Formula  Symmetry  Case  Method  Remark  Result
trigonal TiSiC₂ (11-20) surface  P3m1  d_slab = 6.5 Å  r²SCAN  -  mean distance to the nearest neighbour 1.864 Å; distance between the film's outermost nuclei 5.070 Å; shortest distance between two atoms 1.786 Å
rhombohedral GaNiPdBa  R3m  In(Pd) center, 1/8 substitution  r²SCAN  -  lattice constant a 4.337 Å; lattice constant c 16.79 Å; mean distance from the doped site to its 6 nearest neighbours 2.674 Å; change in volume per atom 1.806 %
tetragonal Sn₂Ni₄Ca (101) surface  I4/mcm  d_slab = 10.9 Å  HSEsol  doubtful: it includes the strain energy of another functional's geometry  surface energy 1.50 J/m2
beta-Cu₄Ti (001) surface  -  d_slab = 19.2 Å  BEEF-vdW  -  density of states within about 0.2 eV of the Fermi level 0.514 states/eV per atom
orthorhombic Zn₂MoHf₂  Cmmm  W(Mo) center, 1/7 substitution  rev-vdW-DF2  -  density of states within about 0.4 eV of the Fermi level 0.762 states/eV per atom
hexagonal GaRuMg₂  P6₃/mmc  -  PET-OMAD-S (machine-learned potential)  -  bulk modulus 89 GPa
monoclinic WMoZr₆N₁₂  Cm  -  r²SCAN  -  formation energy -1.45 eV/atom
Mg2Pd  I4/mcm  (101) surface, 6.3 Å film  r2SCAN+SOC  -  work function 3.86 eV